DFT results

When the (001) surface of zinc oxysulfate (Zn$_3$O(SO$_4$)$_2$) (No. 63) is calculated with band alignment (HSE06, as a correction to r2SCAN) (remark: from the mean of two faces 0.8 eV apart; about 1.5 eV less on a face of like energy), the minimum band offset relative to cubic SiC at the most stable surface (HSE06) is 1.56 eV.